{"formula": "bare NiAl(110) versus methylated amorphous SiO2 (a model of SiOCH), with 2.8 Si-CH3 and 1.4 OH per nm²", "case": "initial uptake of bis(ethylcyclopentadienyl)ruthenium with no inhibitor, P_prec = 10 Pa", "xc": "transition-state theory on rev-vdW-DF2//r2SCAN+rVV10 (no better than guessing on published processes)", "remark": "this method missed its lab check on sticking probabilities; first steps on ideal surfaces, not a film's selectivity; one patch of a glass that a learned potential made; the slab may have a lower form; this approach missed its lab check on selectivity; uptake on NiAl(110) may be too high; uptake on SiOCH may be too high", "log10(rate on NiAl(110) / rate on SiOCH) at 250 °C": 13.9, "log10(rate on NiAl(110) / rate on SiOCH) at 350 °C": 11.1}
{"formula": "HfO2(-111) (monoclinic, hydroxylated, terminal OH 2.3/nm², bridging OH 2.3/nm²)", "case": "reaction O-H* + HfCp(NMe2)3 → O-Hf(C5H5)(NMe2)2* + HNMe2 (HfCp(NMe2)3 = (cyclopentadienyl)tris(dimethylamido)hafnium), 1.31 nm² surface unit cell, gas-phase pressure of 10 Pa", "xc": "transition-state theory on ωB97M-V//r2SCAN+rVV10", "remark": "r2SCAN+rVV10 missed its lab check on sticking probabilities; a lower path may exist", "Arrhenius activation energy referenced to the adsorbed state at 250 °C [eV]": 0.24, "common logarithm of the forward reaction rate coefficient (per second, from the adsorbed state) at 250 °C": 11.6, "log10 kr (reverse reaction, kr in s⁻¹) at 250 °C": 9.1, "log10 of the probability of reaction per gas-surface collision at 250 °C": 0.0}
{"formula": "clean TiN(100)", "case": "reaction [C4H9S]* + GaMe3 → Me* + [C4H9S]GaMe2 (GaMe3 = trimethylgallium) at a full inhibitor layer of butanethiol (bound by BuSH → C4H9S* + ½ H2; 5.6 per nm²), 1.78 nm² surface unit cell, gas-phase pressure of 10 Pa", "xc": "transition-state theory on optB88-vdW//r2SCAN+rVV10", "remark": "not checked against measurements; from a constrained structure, not a true saddle; in the adsorbed product the ligand only bridges to the surface; the products lie above the transition state; the reference layer relaxed to a lower form; the top may be a constrained point on the way into the layer; with estimated vibrations", "log10 kr (reverse reaction, kr in s⁻¹) at 250 °C": 9.8}
{"formula": "methylated amorphous SiO2 (a model of SiOCH), with 2.8 Si-CH3 and 1.4 OH per nm², carrying the product of O-H* + Mo(C6H6)2 → O-Mo(C6H6)(C6H6·H)*", "case": "reaction Mo(C6H6)(C6H6·H)* + H2 → Mo(C6H6·H)(H2)* + C6H6 (with the co-reactant's H-H bond parted), 1.45 nm² cell", "xc": "optB88-vdW//r2SCAN+rVV10", "remark": "not checked against measurements; a lower path may exist; one patch of a glass that a learned potential made; the slab may have a lower form", "activation energy Ea referenced to the adsorbed state [eV]": 0.78, "transition-state level, with the zero of energy at the separated reactants [eV]": 0.69}
{"formula": "native oxide of molybdenum, modeled as amorphous MoO3 with 4.1 OH per nm²", "case": "reaction C6H11O* + H2O → C6H12O + OH* at a full inhibitor layer of 3-hexyne (bound by hexyne + H* → C6H11*; 2.7 per nm²), slab cell with a surface area of 1.46 nm²", "xc": "r2SCAN+rVV10", "remark": "this method missed its lab check on layers' densities and losses; one patch of a glass that a learned potential made; the reference surface relaxed to a lower form", "E(adsorbed products) − E(separated reactants) [eV]": -0.12, "overall energy change of reaction from isolated reactants to isolated products [eV]": 0.58, "gaseous product desorption energy [eV]": 0.70}
{"formula": "Si(100)-(2×1), with one H on each dimer atom, carrying the product of Si-H* + Ru(dmpd)2 → Si-Ru(dmpd)* + Hdmpd (with further changes of bonds)", "case": "reaction RuH(dmpd)* + H2 → RuH2* + Hdmpd, slab cell with a surface area of 1.18 nm²", "xc": "rev-vdW-DF2//r2SCAN+rVV10", "remark": "not checked against measurements; a higher saddle may lie on the way; other bonds change too; the precursor's own reaction is doubtful", "transition-state level, with the zero of energy at the separated reactants [eV]": 0.91}
{"formula": "a-Si3N4 surface bearing 4.3 NH2 groups and 4.3 NH groups per nm²", "case": "reaction [C8H17O3P]H* + Hf(NMe2)4 → [C8H17O3P]Hf(NMe2)3* + HNMe2 (Hf(NMe2)4 = tetrakis(dimethylamido)hafnium) at a full inhibitor layer of octylphosphonic acid (bound by OctPO3H2 + NH2* → PC8H18O3* + NH3; 4.3 per nm²), 1.16 nm² surface unit cell, gas-phase pressure of 10 Pa", "xc": "transition-state theory on r2SCAN+rVV10", "remark": "not checked against measurements; from a constrained structure, not a true saddle; its edge-sharing tetrahedra may be unusually reactive; one patch of a glass that a learned potential made; the final products' energy is unknown; the slab has a lower form; with estimated vibrations", "log10 of the net rate per site in s⁻¹ at 150 °C, ignoring competing reactions": -46.0, "log10 of the net rate per site in s⁻¹ at 250 °C, ignoring competing reactions": -38.5, "log10 of the net rate per site in s⁻¹ at 350 °C, ignoring competing reactions": -33.4}
{"formula": "a-Al2O3 with 7.2 F/nm²", "case": "tetrakis(tert-butoxo)hafnium adsorbed, 2.22 nm² surface unit cell, gas-phase pressure of 10 Pa", "xc": "transition-state theory on HSE06-D3(BJ)//r2SCAN+rVV10", "remark": "not checked against measurements; includes a rearrangement of the surface; one patch of a glass that a learned potential made; the slab has a lower form", "log₁₀ of the equilibrium fractional surface coverage of the undissociated molecule at 250 °C, reactions excluded": 0.0}
{"formula": "hydroxylated hexagonal La2O3(0001) (10.0 OH/nm²)", "case": "reaction MoO2Cl2 → MoO2Cl* + Cl* at a full inhibitor layer of butanethiol (bound by BuSH + OH* → C4H9S* + H2O; 5.8 per nm²), less one molecule per cell,, slab cell with a surface area of 1.20 nm²", "xc": "r2SCAN+rVV10", "remark": "not checked against measurements; the slab has a lower form; the surface has many forms, and lower ones may exist; the top may be a constrained point on the way into the layer; the top of the way in, as none of the reaction's own was located", "transition-state level, with the zero of energy at the separated reactants [eV]": -0.38, "change in transition-state energy due to the inhibitor (inhibited − uninhibited, most favorable site on each) [eV]": 2.67}
{"formula": "bare cobalt(0001) versus amorphous SiO2, OH coverage 4.1 nm⁻²", "case": "initial uptake of tetrakis(ethylmethylamido)hafnium with no inhibitor, P_prec = 10 Pa", "xc": "transition-state theory on rev-vdW-DF2//r2SCAN+rVV10 (no better than guessing on published processes)", "remark": "this method missed its lab check on sticking probabilities; first steps on ideal surfaces, not a film's selectivity; one patch of a glass that a learned potential made; the slab has a lower form; this approach missed its lab check on selectivity; uptake on Co(0001) may be too high; uptake on SiO2 may be too high", "log10 of the relative uptake rate on Co(0001) versus SiO2 at 150 °C": 0.0, "log10 of the relative uptake rate on Co(0001) versus SiO2 at 250 °C": 0.0, "log10 of the relative uptake rate on Co(0001) versus SiO2 at 350 °C": 0.0}
{"formula": "clean (111) facet of Pt", "case": "reaction [C5H4N]* + MoCl5 → Cl* + [C5H4N]MoCl4* at a full inhibitor layer of pyridine (bound by pyridine → C5H4N* + ½ H2; 4.2 per nm²), slab cell with a surface area of 1.67 nm²", "xc": "rev-vdW-DF2//r2SCAN+rVV10", "remark": "not checked against measurements", "E(adsorbed products) − E(separated reactants) [eV]": -0.14}
{"formula": "model of the native oxide film on cobalt, wurtzite CoO(0001) with bridging OH at a surface density of 5.7 nm⁻²", "case": "reaction HfCp(NMe2)3 → Hf(C5H5)(NMe2)2* + NMe2* (HfCp(NMe2)3 = (cyclopentadienyl)tris(dimethylamido)hafnium), slab cell with a surface area of 1.40 nm²", "xc": "r2SCAN+rVV10", "Hf-O distance of the bond formed in the reaction, in the product geometry [Å]": 2.10, "N-Co distance of the bond formed in the reaction, in the product geometry [Å]": 2.01}
{"formula": "clean (110) facet of W", "case": "H2O adsorbed on a full inhibitor layer of diethyl sulfide (bound by Et2S → C2H5S* + C2H5*; 2.7 per nm²), 1.48 nm² surface unit cell, gas-phase pressure of 10 Pa", "xc": "transition-state theory on rev-vdW-DF2//r2SCAN+rVV10", "remark": "r2SCAN+rVV10 missed its lab check on layers' densities and losses; the reference surface relaxed to a lower form", "log₁₀ of the equilibrium fractional surface coverage of the undissociated molecule at 250 °C, reactions excluded": -8.6}
{"formula": "bare Mo(110)", "case": "reaction C8H17S* → C8H16 + SH* at a full inhibitor layer of 1-octanethiol (bound by OctSH → C8H17S* + ½ H2; 5.9 per nm²), 1.54 nm² cell", "xc": "r2SCAN+rVV10", "remark": "this method missed its lab check on layers' densities and losses; a higher saddle may lie on the way", "energy barrier [eV]": 2.05}
{"formula": "clean (0001) facet of Ru", "case": "reaction CoCp2 → C10H9Co* + H* (by C-H scission; CoCp2 = bis(cyclopentadienyl)cobalt) at a full inhibitor layer of acetylacetone (enol) (bound by Hacac → C5H7O2* + ½ H2; 2.5 per nm²), slab cell with a surface area of 1.57 nm²", "xc": "r2SCAN+rVV10", "remark": "not checked against measurements; the inhibitors move aside, over an unknown barrier", "E(adsorbed products) − E(separated reactants) [eV]": -0.51}
{"formula": "amorphous RuO2 film on Ru(0001) bearing 3.8 OH/nm² (model of the native oxide on Ru)", "case": "reaction C4H9S* + H2 → BuSH + H* at a full inhibitor layer of butanethiol (bound by BuSH + OH* → C4H9S* + H2O; 3.8 per nm²), slab cell with a surface area of 1.57 nm²", "xc": "RPBE//r2SCAN+rVV10", "remark": "r2SCAN+rVV10 missed its lab check on layers' densities and losses; a structure isn't fully relaxed; its electronic state is in doubt; one patch of a glass that a learned potential made", "activation energy Ea referenced to the adsorbed state [eV]": 1.04, "transition-state level, with the zero of energy at the separated reactants [eV]": 1.20}